Calculated properties

Task: estimate the Meep, on r²SCAN+U with the gap of HSE06 result for Co3O2(BO3) ludwigite.
Answer: wire grid polarizer contrast ratio at 365 nm 3.8 dB and wire-grid transmittance T at λ = 365 nm 89 %

Task: estimate the r²SCAN+rVV10, from the optical spectrum result for Ti2CuSb3 (space group P-4m2, No. 115).
Answer: Drude plasma frequency 3.62 eV

Task: estimate the r²SCAN's bands with HSE06's correction to the gap (with spin-orbit coupling) result for chalcostibite copper antimony disulfide (space group Pnma, No. 62) (temperature: 600, carriers: electrons, doping: 19).
Answer: calculated fundamental gap including spin–orbit effects 1.61 eV
Measurements on CuSbS2 (Pnma) find a band gap of 1.5 eV (direct, p-type).

Q: What does r²SCAN+rVV10 give for K2TeOF4 (space group Cmcm, No. 63)?
A: The calculated density is 3.68 g/cc, the energy above the convex hull of competing phases is 10 meV per atom and the cohesive energy of the solid is 3.83 eV per atom.